First-principles data

Q: What does rev-vdW-DF2 give for the Langmuir–Hinshelwood step HI* + O* → OH* + I* on Si/Ti-terminated Ti5Si3(0001) (remark: this method missed its lab check; the program warned about an electronic state; an adsorbed atom has sunk below the surface; the barrier may be far too high, as the path may not begin at the reactant's lowest pose)?
A: The E_a relative to separately adsorbed reactants is 0.73 eV.